orthorhombic Ru<sub>5</sub>Si<sub>3</sub> (010)/tetragonal CaHI (001) stack / r²SCAN+rVV10 / shortest distance across: 2.81 Å / interface dipole: 0.823 eV
R-3m Ti8C5(0001) on P63mc AlN(0001)B, fit 3 / r²SCAN+rVV10 / shortest distance across: 1.95 Å / interface dipole: 1.06 eV
fcc Al (111)/hexagonal MgTe (11-20) stack / r²SCAN+rVV10 / shortest distance across: 2.81 Å / interface dipole: -0.435 eV
body-centered tetragonal In (101)/α-Mg<sub>3</sub>Sb<sub>2</sub> (0001) stack / r²SCAN+rVV10 / shortest distance across: 2.95 Å / interface dipole: 0.614 eV
trigonal SrMg<sub>2</sub>As<sub>2</sub> (0001)/rhombohedral LaAlO<sub>3</sub> (01-12) stack / r²SCAN+rVV10 / shortest distance across: 1.91 Å
monoclinic ZrTe<sub>3</sub> (001)/cubic Ge (110) stack, lattice match 2 / r²SCAN+rVV10 / shortest distance across: 3.01 Å / interface dipole: -0.0425 eV
monoclinic Ir<sub>4</sub>Si<sub>5</sub> (100)/cubic ZrO<sub>2</sub> (111) stack / r²SCAN+rVV10 / shortest distance across: 1.71 Å / interface dipole: 1.00 eV
cubic ScAl<sub>3</sub> (100)/rock-salt LiF (100) stack / r²SCAN+rVV10 / shortest distance across: 2.32 Å / interface dipole: 2.02 eV
P-31m Ta2N(10-10) on P63mc GaN(10-10) / r²SCAN+rVV10 / shortest distance across: 1.99 Å / interface dipole: 0.636 eV
cubic LaPt<sub>2</sub> (110)/zinc-blende BeTe (110) stack / r²SCAN+rVV10 / shortest distance across: 2.18 Å / interface dipole: -0.908 eV
Fm-3m Ni(100) on P42/nmc ZrO2(001) / r²SCAN+rVV10 / shortest distance across: 1.98 Å / interface dipole: 0.499 eV
hexagonal Co (0001)/monoclinic V<sub>2</sub>O<sub>5</sub> (001) stack / r²SCAN+rVV10 / shortest distance across: 1.87 Å / interface dipole: -2.06 eV
tetragonal CoPt (100)/tetragonal ZrO<sub>2</sub> (100) stack / r²SCAN+rVV10 / shortest distance across: 1.93 Å / interface dipole: 1.09 eV
hexagonal Ti<sub>2</sub>GaC (0001)/orthorhombic MoO<sub>3</sub> (100) stack / r²SCAN+rVV10 / shortest distance across: 1.95 Å / interface dipole: -1.73 eV
orthorhombic Hf<sub>3</sub>AlN (010)/cubic C (111) stack, lattice match 2 / r²SCAN+rVV10 / shortest distance across: 2.19 Å
hexagonal MoC (11-20)/hexagonal BN (0001) stack / r²SCAN+rVV10 / shortest distance across: 1.74 Å / interface dipole: 0.519 eV
Fd-3m C(111) on P-3m1 CaMg2As2(0001) / r²SCAN+rVV10 / shortest distance across: 2.05 Å
fcc Cu (111)/tetragonal ZnF<sub>2</sub> (110) stack / r²SCAN+rVV10 / shortest distance across: 2.01 Å / interface dipole: -0.942 eV
hexagonal Zr<sub>5</sub>Ge<sub>3</sub> (10-10)/cubic LiBr (100) stack / r²SCAN+rVV10 / shortest distance across: 2.50 Å / interface dipole: 1.21 eV
body-centered tetragonal In (101)/orthorhombic PbO (100) stack / r²SCAN+rVV10 / shortest distance across: 3.50 Å / interface dipole: 0.413 eV
orthorhombic SrNbO<sub>3</sub> (100)/cubic GaAs (110) stack / r²SCAN+rVV10 / shortest distance across: 1.94 Å / interface dipole: -1.10 eV
rhombohedral LaAlO<sub>3</sub> (01-12)/monoclinic AlGa<sub>3</sub>N<sub>4</sub> (010) [wurtzite (11-20)] stack, lattice match 2 / r²SCAN+rVV10 / shortest distance across: 1.79 Å
P63/mmc Co(0001) on R-3c GaF3(0001) / r²SCAN+rVV10 / shortest distance across: 1.98 Å / interface dipole: -1.53 eV
Pm-3m HoHg(110) on R-3c Al2O3(01-12) / r²SCAN+rVV10 / shortest distance across: 2.23 Å / interface dipole: 0.612 eV
fcc Pt (110)/pyrochlore La<sub>2</sub>Zr<sub>2</sub>O<sub>7</sub> (110) stack / r²SCAN+rVV10 / shortest distance across: 2.03 Å / interface dipole: 2.00 eV
Pnma YAlO3(110) on Fd-3m C(111), fit 3 / r²SCAN+rVV10 / shortest distance across: 1.44 Å
orthorhombic Cu<sub>3</sub>Sn (100)/hexagonal AlN (11-20) stack / r²SCAN+rVV10 / shortest distance across: 2.04 Å / interface dipole: 0.379 eV
Fm-3m SrO(100) on Pnma Sr3GeO(010) / r²SCAN+rVV10 / shortest distance across: 2.38 Å / interface dipole: -1.00 eV
orthorhombic YSi (010)/tetragonal GeO<sub>2</sub> (100) stack / r²SCAN+rVV10 / shortest distance across: 2.23 Å / interface dipole: -2.80 eV
fcc Au (100)/tetragonal ZnGa<sub>2</sub>S<sub>4</sub> (100) stack, lattice match 2 / r²SCAN+rVV10 / shortest distance across: 2.40 Å / interface dipole: -0.874 eV
hexagonal Ti<sub>2</sub>GaC (10-10)/tetragonal SnO<sub>2</sub> (110) stack / r²SCAN+rVV10 / shortest distance across: 1.89 Å / interface dipole: -1.96 eV
fcc Cu (100)/orthorhombic ZnSiN<sub>2</sub> (010) stack / r²SCAN+rVV10 / shortest distance across: 2.01 Å / interface dipole: -0.198 eV